{"compound": "Ta₀.₇Sc₀.₃O₂.₂ deposited on 4H-SiC", "method": "DFT-r2SCAN", "remark": "a learned potential made the glass", "density of the dielectric [g cm⁻³]": 6.110, "optical dielectric constant of the insulator": 3.789}
{"compound": "film of orthorhombic Ca₂SnO₄(010) on rhombohedral MoS₂(0001)", "method": "r2SCAN+rVV10", "work of separation W_sep [J/m²]": 0.60, "shortest interfacial contact distance [Å]": 3.07, "interfacial dipole energy [eV]": -0.82}
{"compound": "Pm-3m CuAu3(111) on R-3m Th3N4(0001)", "method": "r2SCAN+rVV10", "shortest interfacial contact distance [Å]": 1.94, "interfacial dipole energy [eV]": 1.15}
{"compound": "Re(0001)/GaN(10−10) (wurtzite type) interface", "method": "r2SCAN+rVV10 with HSE06 band edges", "n-type SBH [eV]": 1.12, "experimental value": "Re on GaN: Schottky barrier for electrons = 1.06 eV (n-type, chemically cleaned, air-exposed, C-V)"}
{"compound": "orthorhombic Sc₂S₃(001)/trigonal Mg₃Nb₆O₁₁(11-20)", "method": "r2SCAN+rVV10 with HSE06 band edges", "valence-band edge of Sc₂S₃ above that of Mg₃Nb₆O₁₁ [eV]": -1.42, "conduction-band edge of Sc₂S₃ above that of Mg₃Nb₆O₁₁ [eV]": -0.67}
{"compound": "interstitial Li atom at the Si₀.₅Ge₀.₅-on-Si(001) interface", "system": "1.69×10¹⁴ cm⁻²", "method": "DFT-r2SCAN", "remark": "the alloy is an ordered stand-in", "segregation energy relative to bulk silicon [eV]": -0.05, "interface segregation energy with respect to a bulk-like site in Si₀.₅Ge₀.₅ [eV]": -0.01, "ΔE for impurity transfer (bulk Si → bulk Si₀.₅Ge₀.₅) [eV]": -0.05}
{"compound": "P-1 HfZrO4(001) [baddeleyite (001)] on I-42m Cu2ZnGeS4(001)", "method": "r2SCAN+rVV10", "work of separation W_sep [J/m²]": 1.11, "shortest interfacial contact distance [Å]": 1.97, "interfacial dipole energy [eV]": -0.17}
{"compound": "In₀.₀₆₂₅Ga₀.₉₃₇₅As/AlAs heterojunction (substrate: In₀.₀₆₂₅Ga₀.₉₃₇₅As(001))", "method": "HSE06 with spin–orbit coupling", "conduction-band edge of AlAs above that of In₀.₀₆₂₅Ga₀.₉₃₇₅As [eV]": 0.216, "valence-band edge of In₀.₀₆₂₅Ga₀.₉₃₇₅As above that of AlAs [eV]": 0.588, "calculated Eg(In₀.₀₆₂₅Ga₀.₉₃₇₅As) [eV]": 1.169, "calculated Eg(AlAs) [eV]": 1.973}